| Compound | Method | Remark | Energy of the substitutional S above the most stable state of S there [eV] | Energy of the S interstitial or interstitialcy above the most stable state of S there [eV] |
|---|---|---|---|---|
| S diffusion in bulk bcc Mo | RPBE | the same calculation in r2SCAN missed its lab check | 0.00 | 2.50 |